Crystal & Case & Method & Remark & ¹³C hyperfine A-tensor eigenvalue closest to zero [MHz] & Principal ¹³C hyperfine coupling constant of intermediate magnitude [MHz] & ¹³C hyperfine tensor eigenvalue with the largest absolute value [MHz] & Core contribution to A_iso(¹³C) [MHz] \\
\hline
4H-carborundum & Al_{Si} center, 4H polytype, charge 0, spin 1/2, on the hexagonal site of Si, about C1 symmetry, nucleus: C with 3 Si at 1.85 to 1.86 Å and 1 Al at 1.99 Å, 3.23 Å from the atom with the most spin & HSE & the cell is far too small for this state; sensitive to the k-mesh & -2.33 & -2.39 & 23.5 & -9.98 \\